Calculated properties

Task: estimate the PBE+D3(BJ) result for Zn2PBr (P3m1).
Answer: formation energy -0.40 eV/atom